Crystal  Space group  Method  Result
tetragonal MgPb<sub>2</sub>S<sub>2</sub>Se  I4/mmm, no. 139  PBEsol  elastic stiffness coefficient c<sub>13</sub> 21.48 GPa; elastic stiffness coefficient c<sub>33</sub> 121.0 GPa; elastic stiffness coefficient c<sub>44</sub> 6.79 GPa; Poisson's ratio from the Hill-averaged bulk and shear moduli 0.332
trigonal Rh-Ni-Ga compound Rh<sub>3</sub>NiGa<sub>2</sub>  P-3m1, no. 164  HSE06  elastic stiffness coefficient c<sub>13</sub> 131.2 GPa; elastic stiffness coefficient c<sub>33</sub> 369.5 GPa; elastic stiffness coefficient c<sub>44</sub> 93.21 GPa; largest on-site spin moment 1.384 μ_B; Poisson's ratio from the Hill-averaged bulk and shear moduli 0.290; polycrystalline longitudinal sound velocity 5.709 km/s
hexagonal La-Pd-Sn compound LaPdSn  P-6m2, no. 187  PBEsol  elastic stiffness coefficient c<sub>13</sub> 56.16 GPa; elastic stiffness coefficient c<sub>33</sub> 77.43 GPa; elastic stiffness coefficient c<sub>44</sub> 34.65 GPa; isotropically averaged Drude plasma energy 3.551 eV; basal-plane Drude plasma energy ħω_p 2.925 eV; c-axis Drude plasma frequency 4.552 eV
AuGaS2  R-3m  SG4  elastic stiffness coefficient c<sub>13</sub> 56.03 GPa; elastic stiffness coefficient c<sub>33</sub> 331.8 GPa; elastic stiffness coefficient c<sub>44</sub> 8.09 GPa; Poisson's ratio from the Hill-averaged bulk and shear moduli 0.371